Simulation summary

formula & space group & system & method & remark & ionization potential (IP) [eV] \\
\hline
Mo2SeS3 & Cm & sheet, 2 layers & PBE & doubtful & 5.32 \\
ordered Cd$_{0.5}$Hg$_{0.5}$Te(11-20) & P3m1 & 11.5 Å film & SCAN & - & 5.31 \\
2H-aluminum phosphide(10-10) & - & 6.7 Å film & MS2 & - & 6.03 \\
tetragonal silicon disulfide(1 1 0) & - & 6.0 Å film & HSE06@PBE & - & 7.50 \\